- a-SiO2 (4.1 OH/nm²), reaction O-[C3H9Si]* + InMe3 → O-InMe2* + [C3H9Si]Me (InMe3 = trimethylindium) at a full inhibitor layer of (dimethylamino)trimethylsilane (bound by SiMe3(NMe2) + H* → SiC3H9* + C2H7N; 2.8 per nm²), less one molecule per cell,, 1.45 nm² periodic slab, gas held at 10 Pa: transition-state theory on ωB97M-V//r2SCAN+rVV10 (remark: not checked against measurements; one patch of a glass that a learned potential made; the slab has a lower form; with estimated vibrations) common logarithm of the net per-site reaction rate in s⁻¹ at 150 °C, competition from other reactions ignored -19.3, common logarithm of the net per-site reaction rate in s⁻¹ at 250 °C, competition from other reactions ignored -16.0, common logarithm of the net per-site reaction rate in s⁻¹ at 350 °C, competition from other reactions ignored -13.7